{"compound": "the reaction CH3CHCH* → CH3CCH* + H* on Al/Sc-terminated Al3Sc(111)", "method": "harmonic transition-state theory on r²SCAN+rVV10//rev-vdW-DF2", "remark": "the same calculation in rev-vdW-DF2 missed its lab check on barriers", "log10 k_fwd (s⁻¹) at 200 °C": 8.6, "log10 k_fwd (s⁻¹) at 300 °C": 9.2, "log10 k_fwd (s⁻¹) at 400 °C": 9.6, "log10 of the backward rate constant in site⁻¹ s⁻¹ at 300 °C and unit coverages": 5.8}